Computed values

- Y3AgGa12 (P4/mmm): r2SCAN meta-GGA density of states within about 0.4 eV of the Fermi level 0.315 states/eV per atom
- YSc8 (I4/mmm), (110) surface, 20.7 Å film: MS1 density of states within about 0.2 eV of the Fermi level 2.097 states/eV per atom